First-principles data

DFT (PBEsol) gives a Ti_Ni substitutional defect at the Σ7 (321)[-111] symmetric tilt GB in NiAl (CsCl type) (solute coverage of one atom per 0.92 nm²) (remark: not checked against measurements) a ΔW<sub>sep</sub> per solute atom (Rice-Wang), as-cleaved solute site, negative for embrittlement of 0.34 eV.